DFT results

* tetragonal AuGe$_{2}$Zr (P4/nmm): r2SCAN meta-GGA colour CIELAB (L*) 81, colour CIELAB (a*) 2, colour CIELAB (b*) -1, colour CIELAB (C*) 2
* orthorhombic Au$_{4}$Ga$_{4}$Sc$_{3}$ (Immm): r2SCAN meta-GGA colour CIELAB (L*) 74, colour CIELAB (a*) 1, colour CIELAB (b*) -2, colour CIELAB (C*) 2
* cubic BRh$_{3}$Zr (Pm-3m): r2SCAN meta-GGA colour CIELAB (L*) 74, colour CIELAB (a*) 4, colour CIELAB (b*) -14, colour CIELAB (C*) 15
* tetragonal GePdSn$_{2}$Sr (I4mm): r2SCAN meta-GGA colour CIELAB (L*) 80, colour CIELAB (a*) -1, colour CIELAB (b*) -3, colour CIELAB (C*) 3
* Dy₃InC (Pm-3m): r2SCAN meta-GGA colour CIELAB (L*) 73, colour CIELAB (a*) 1, colour CIELAB (b*) -4, colour CIELAB (C*) 4
* Ba3Cu2Al7 (R-3m): r2SCAN meta-GGA colour CIELAB (L*) 82, colour CIELAB (a*) -1, colour CIELAB (b*) 4, colour CIELAB (C*) 4
* TmNi2Si2 (I4/mmm): r2SCAN meta-GGA colour CIELAB (L*) 71, colour CIELAB (a*) 6, colour CIELAB (b*) 6, colour CIELAB (C*) 9
* tetragonal AuNb$_{14}$Ta (P4/mmm): r2SCAN meta-GGA colour CIELAB (L*) 84, colour CIELAB (a*) 0.00, colour CIELAB (b*) 9, colour CIELAB (C*) 9
* orthorhombic Al$_{6}$Ni$_{5}$Pt (Cmmm): r2SCAN meta-GGA colour CIELAB (L*) 68, colour CIELAB (a*) -1, colour CIELAB (b*) -10, colour CIELAB (C*) 10
* cubic Ho$_{3}$Os$_{4}$Si$_{13}$ (Pm-3n): r2SCAN meta-GGA colour CIELAB (L*) 74, colour CIELAB (a*) 1, colour CIELAB (b*) 1, colour CIELAB (C*) 2
* orthorhombic Pd$_{2}$SrZn$_{3}$ (Cmcm): r2SCAN meta-GGA colour CIELAB (L*) 82, colour CIELAB (a*) -1, colour CIELAB (b*) 4, colour CIELAB (C*) 4
* rhombohedral LaPt$_{5}$Sb (R-3): r2SCAN meta-GGA colour CIELAB (L*) 81, colour CIELAB (a*) -1, colour CIELAB (b*) 1, colour CIELAB (C*) 1